Computed values

DFT (r2SCAN) gives fluorite-type CoSi2 (anion: Si) a reaction energy for hydrolysis to SiH4 of -1.49 eV per H₂O.